Formula  Case  Functional  Remark  Last normal stress before it first gives way [GPa]
substitutional silicon impurity at the Σ5 (210)[001] symmetric tilt grain boundary in face-centered cubic copper  0.14 nm² of boundary per Si atom, tensile test along the boundary normal at T = 0 K, in-plane lattice constants held fixed, 30-site bicrystal, shortest in-plane dimension 3.6 Å, boundary separation 12 Å  RPBE  not checked against measurements  9.3